(101)-oriented alpha-cristobalite SiO2 with 4.9 Q3 Si-OH surface sites per nm², band of the rock of CH3 bonded to Si (mixed with the antisymmetric Si-C stretch of CH3 bonded to Si; the 2nd highest in wavenumber of 3 such; 2 modes per cell) at the reacting site before the step O-SiMe3* + SiH(NMe2)3 → O-SiH(NMe2)2* + SiMe3(NMe2) (earlier: SiMe3(NMe2) binds at O-H and loses NMe2 as HNMe2), 1.6 nm² surface cell by rev-vdW-DF2 (remark: such values missed their lab check in r2SCAN+rVV10) => intensity-weighted average harmonic wavenumber 747 1/cm